Computed values

Al5Sb3Se3 [Pmm2] / r2SCAN+rVV10 / elastic stiffness constant C11: 91.5 GPa / elastic stiffness constant C12: 11.7 GPa / elastic stiffness constant C13: 25.2 GPa / elastic stiffness constant C22: 91.2 GPa / elastic stiffness constant C23: 27.6 GPa / elastic stiffness constant C33: 55.4 GPa